Crystal & Symmetry & System & experimental value & Functional & Electron affinity (EA) [eV] \\
\hline
BaS & Pm-3m & (110) surface, ending in BaS over BaS, from the bulk band edges & BaS (cubic, Fm-3m): electron affinity = 0.84 eV (800 K) & HSE06 & 2.07 \\
BaYAgSe2S & Cmcm & (001) surface, ending in half a plane of BaAgS over Se, from the bulk band edges & - & HSE06 & 2.62 \\
BiIn$_2$S$_4$ & P4/nnc, tetragonal & (110) surface plane, a half-occupied layer of Bi termination above S, from the bulk band edges & - & HSE06 & 3.05 \\
Ba$_2$O$_6$SrW & R-3, rhombohedral & (01-12) surface plane, 2 O termination above SrW, from the bulk band edges & - & HSE06 & 1.81 \\
ordered CuGa$_{0.5}$Al$_{0.5}$Se$_2$ & I-42m, tetragonal & (001) surface plane, a half-occupied layer of Cu termination above 2 Se, from the bulk band edges & - & HSE06 & 3.82 \\
Sc$_2$O$_3$ (scandium oxide) & R-3c, rhombohedral & (0001) surface plane, Sc termination above 3 O, from the bulk band edges & - & r2SCAN & 0.14 \\
Ca2ScTaN4 & P2/m & (31-1) surface, ending in Ca2ScTaN4 over Ca2ScTaN4, from the bulk band edges & - & HSE06 & 2.48 \\
tetragonal scheelite bismuth vanadate & - & (001) surface plane, 2 O termination above BiV, from the bulk band edges & - & HSE06 & 4.63 \\